Simulation summary

| Compound | Case | Functional | Remark | Result |
|---|---|---|---|---|
| aqueous hydrolysis of the Si-N bond of Si(OH)3-N(SiH3)2 (Si3N4 cluster model) assisted by ethylenediamine (EDA) | 3 further explicit waters, etchant at 1 mol/L, associative path | PBE0-D3(BJ)/SMD//B3LYP-D4 | this method missed its lab check | ΔG of the reactant complex vs. separated reactants (25 °C) -4.5 kJ/mol; G_rel of the Si–O bond-forming, H-transfer transition state TS1 (25 °C, zero at separated reactants) 55.6 kJ/mol; Gibbs free energy of the first intermediate (adduct) relative to the separated reactants at 25 °C 35.1 kJ/mol; Gibbs free energy of the second transition state (H transfer) relative to the separated reactants at 25 °C 59.3 kJ/mol; ΔG of the second intermediate vs. separated reactants (adduct, 25 °C) 55.6 kJ/mol; product-complex free energy at 25 °C, referenced to the free reactants -29.2 kJ/mol |
| water-induced Si-C bond scission in the Si(CH2SiH3)F2-CH2SiH3 cluster model of SiC or SiCO in aqueous solution | 3 further explicit waters, in pure water, direct path with no adduct | r2SCAN-D4/SMD//B3LYP-D4 | this method missed its lab check | ΔG of the reactant complex vs. separated reactants (25 °C) 23.9 kJ/mol; Gibbs energy of the transition state relative to the separated reactants (Si-O forms, Si-C breaks and 4 H transfers, 25 °C) 152.3 kJ/mol; product-complex free energy at 25 °C, referenced to the free reactants -71.9 kJ/mol |
| aqueous cleavage of the Ge-Ge bond of GeH2(GeH3)-GeH3 (a cluster model of germanium) by two HF | 3 further explicit waters, etchant at 1 mol/L, its parts already together, direct path with no adduct | PBE0-D3(BJ)/SMD//B3LYP-D4 | this method missed its lab check | ΔG of the reactant complex vs. separated reactants (25 °C) 30.6 kJ/mol; Gibbs energy at 25 °C of the activated complex (forming Ge···F, breaking Ge···Ge, transfer of 5 H) minus that of the isolated reactants 166.8 kJ/mol; product-complex free energy at 25 °C, referenced to the free reactants 51.5 kJ/mol |
| aq. HO2⁻ oxidation of SiH2(OH)-Si(SiH3)3 (Si-Si bond, Si cluster model) | 3 further explicit waters, etchant at 1 mol/L, multistep oxidation | ωB97M-V/SMD//B3LYP-D4 | this method missed its lab check | ΔG of the reactant complex vs. separated reactants (25 °C) -15.7 kJ/mol; first transition-state free energy referenced to the reactants at infinite separation (silicon–oxygen bond formation, 25 °C) 17.9 kJ/mol; free energy of the adduct intermediate relative to the isolated reactants at 25 °C -8.4 kJ/mol; G_rel of TS2 (Si–O formation, Si–Si and O–O scission, 25 °C, zero at isolated reactants) 9.2 kJ/mol; product-complex free energy at 25 °C, referenced to the free reactants -512.8 kJ/mol |